Computed values

We ran HSE06 (relaxed in HSE06) on nitrogen incorporated in place of oxygen in the amorphous InGaZnO$_4$ network (site: O, original bonds: O–Ga 1.85 Å, O–Ga 1.86 Å, O–Zn 2.11 Å) (remark: a learned potential made the glass; not checked against measurements, and a related check on crystals missed; one site in one model; includes a lasting rearrangement of the glass) and found that its effective correlation energy U is -0.23 eV.
We ran HSE06 on N occupying the oxygen site in amorphous 2:3:1 In-Ga-Zn oxide (site: O, original bonds: O–Ga 1.85 Å, O–Ga 2.02 Å, O–In 2.09 Å) (remark: a learned potential made the glass; not checked against measurements, and a related check on crystals missed; a single hole may be bound too weakly; one site in one model; includes a lasting rearrangement of the glass) and found that its effective correlation energy U is -0.33 eV.
We ran r²SCAN on interstitial O in a non-crystalline In-Ga-Zn mixed oxide (In:Ga:Zn = 3:1:2 by moles of metal) (at a site where it rests at charge 0 as a peroxide ion, with O bonded to Ga at 1.95 Å, Zn at 2.38 Å, and O bonded to Zn at 1.98 Å, In at 2.40 Å, In at 2.50 Å) (remark: a learned potential made the glass; not checked against measurements, and a related check on crystals missed; a single hole may be bound too weakly; one site in one model; includes a lasting rearrangement of the glass) and found that its effective correlation energy U is -0.50 eV.
When a Si3≡C• dangling bond near the SiO$_2$/4H-SiC polar-face interfaces, model 3 (1.0 Å into the 4H-SiC from its (000-1) carbon-face interface with SiO$_2$ (interface 2)) is calculated with TASK (remark: one site in one model; the same calculation in HSE06 failed its lab check), the effective correlation energy U (charge 0) is 1.80 eV.
When N on O's site in amorphous In-Ga-Zn oxide (In:Ga:Zn = 1:4:1) (at an O site originally bonded to Ga at 1.85 Å, Ga at 1.91 Å, Ga at 2.01 Å) is calculated with HISS (remark: a learned potential made the glass; not checked against measurements, and a related check on crystals missed; a single hole may be bound too weakly; one site in one model), the effective correlation energy U is -0.57 eV.
When an O vacancy near the interface of orthorhombic Hf0.5Zr0.5O2(100) on amorphous SiO2 (0.3 Å into the orthorhombic Hf0.5Zr0.5O2 from interface 2, at a site bonded to 1 Hf + 1 Si + 1 Zr) is calculated with TASK (remark: one site in one model; the same calculation in HSE06 missed its lab check), the effective correlation energy U (charge -1) is 0.11 eV.
When a Si dangling bond (backed by three Si, a centre of the Pb family) near the interface of SiO$_2$ on a Si(110) substrate (model #2) (depth in Si = 2.2 Å, relative to interface 2) is calculated with TASK (remark: one site in one model; the same calculation in HSE06 failed its lab check), the effective correlation energy U (charge 0) is 0.72 eV.
When self-trapped holes (a peroxide at charge +2) in amorphous In-Ga-Zn oxide (In:Ga:Zn = 4:2:3) (on atoms within a few Å of an O site at the top of the valence band, originally bonded to Zn at 1.91 Å, In at 2.11 Å, In at 2.12 Å) is calculated with DD-PBE0 (remark: a learned potential made the glass; not checked against measurements, and a related check on crystals missed; a single hole may be bound too weakly; one site in one model), the effective correlation energy U is -0.12 eV.
When oxygen vacancy (V_O) close to the interface between amorphous Al$_2$O$_3$ and amorphous InGaZnO$_4$ (2.0 Å deep in the a-Al$_2$O$_3$ layer measured from interface 2, bonded to 2 Al) is calculated with TASK (remark: one site in one model; not converged with the cell's size; a lower structure may be missing; the same calculation in HSE06 missed its lab check), the effective correlation energy U (charge +1) is -1.93 eV.
When interstitial O in amorphous In-Ga-Zn oxide (In:Ga:Zn = 1:1:2) (at a site where it rests at charge 0 as a peroxide ion, with O bonded to Zn at 1.96 Å, In at 2.16 Å, and O bonded to Zn at 2.00 Å, Zn at 2.25 Å) is calculated with r²SCAN (remark: a learned potential made the glass; not checked against measurements, and a related check on crystals missed; a single hole may be bound too weakly; one site in one model), the effective correlation energy U is -0.41 eV.
We ran r²SCAN on N_O in amorphous In-Ga oxide (In:Ga = 1:2) (at an O position whose bonds measured 1.89 and 2.10 Å to Ga and 2.21 and 2.24 Å to In before the defect was created) (remark: a learned potential made the glass; not checked against measurements, and a related check on crystals missed; a single hole may be bound too weakly; one site in one model) and found that its effective correlation energy U is -0.30 eV.
When interstitial O in a non-crystalline In-Ga-Zn mixed oxide (In:Ga:Zn = 4:1:1 by moles of metal) (site that forms a peroxide in charge state 0, with one O bonded to In at 2.12 and 2.29 Å and the other to Ga at 2.07 Å and In at 2.17 and 2.49 Å) is calculated with HSE06 (remark: a learned potential made the glass; not checked against measurements, and a related check on crystals missed; a single hole may be bound too weakly; one site in one model; includes a lasting rearrangement of the glass), the effective correlation energy U is -0.58 eV.
When self-trapped holes (a peroxide at charge +2) in amorphous Ga2O3 (on atoms within a few Å of an O site at the top of the valence band, originally bonded to Ga at 1.80 Å, Ga at 1.87 Å, Ga at 2.13 Å) is calculated with HISS (remark: a learned potential made the glass; not checked against measurements, and a related check on crystals missed; a single hole may be bound too weakly; one site in one model), the effective correlation energy U is -1.65 eV.
When nitrogen incorporated in place of oxygen in the amorphous In$_2$O$_3$ network (in place of an O atom that had three In nearest neighbors at 2.09, 2.10 and 2.17 Å) is calculated with DD-PBE0 (remark: a learned potential made the glass; not checked against measurements, and a related check on crystals missed; a single hole may be bound too weakly; one site in one model), the effective correlation energy U is 1.38 eV.